Within r2SCAN+D4, C8N4S6 in P-1 is found to have a magnetic moment per atom of 0.00 Bohr magnetons per atom. KMgBe3F9 in R3 was studied in r2SCAN0, where its magnetic moment per atom equals 0.00 Bohr magnetons per atom.